Calculated properties

Within r2SCAN on PBEsol geometries, Hf on Nb's site at the 1/2⟨111⟩ screw dislocation in Nb [Im-3m] (Burgers vector 1/2⟨111⟩, line along ⟨111⟩, one defect per 8.5 Å of line) (remark: this method missed its lab check in other metals) is found to have a binding energy to the dislocation (positive = attractive) of 0.14 eV.
Be on Ga's site next to Hf on Ga's site in β-Ga2O3 [C2/m] (charge 0, on the Ga site with 6 O at 1.94 to 2.08 Å and the Ga site with 4 O at 1.84 to 1.87 Å) was studied in DFT (r2SCAN), where its mean Bader charge on 2 Ga atoms at 4.2 Å from the defect centre equals 2.00 e.
Within r2SCAN+rVV10, the band of the N-H stretch of NH bonded to two Si (one mode per cell) at the reacting site after the step N-H* + Hf(OMe)4 → N-Hf(OMe)3* + MeOH on β-Si₃N₄(0001) with 6.0 NH₂/nm² and 6.0 NH/nm² (1.5 nm² supercell) (remark: not checked against measurements; the product may have lower forms) is found to have an out-of-plane IR intensity per cell of 2.5 km/mol.
The Bi_La defect in hexagonal lanthanum sesquioxide (spin-polarized, total moment 1 μB at charge state +1 and 0 μB at charge state 0) was studied in hybrid DFT (HSE06) (remark: one charge is never the lowest (negative U); such values missed their lab check), where its reorganisation energy λ for q = +1, starting at the q = 0 equilibrium geometry equals 0.78 eV, its Huang–Rhys S of the final charge state +1 after a vertical transition at the geometry of charge state 0 equals 20, its energy of the effective phonon mode at charge +1, 1D configuration coordinate for the +1/0 transition equals 30 meV, its reorganisation energy λ for q = 0, starting at the q = +1 equilibrium geometry equals 0.94 eV, its Huang–Rhys S of the final charge state 0 after a vertical transition at the geometry of charge state +1 equals 25 and its energy of the effective phonon mode at charge 0, 1D configuration coordinate for the +1/0 transition equals 32 meV.